{"compound": "Ga dangling bond (backed by three N) with added F near the interface of Al2O3 on Al0.25Ga0.75N(0001)", "system": "0.8 Å deep in Al0.25Ga0.75N, interface 1, Ga-face (0001) Al0.25Ga0.75N/Al2O3", "method": "HSE", "remark": "one site in one model; the site was built around H, so may be tight; a lower structure may be missing; the passivant also bonds to other atoms; not checked against measurements", "binding energy (positive if bound) relative to interstitial F 5.1 Å into the Al0.25Ga0.75N (Fermi level at the VBM of Al0.25Ga0.75N) [eV]": -0.39, "binding energy (positive if bound) relative to interstitial F 5.1 Å into the Al0.25Ga0.75N (Fermi level at mid-gap of Al0.25Ga0.75N) [eV]": 3.72, "binding energy (positive if bound) relative to interstitial F 5.1 Å into the Al0.25Ga0.75N (Fermi level at the CBM of Al0.25Ga0.75N) [eV]": 2.71}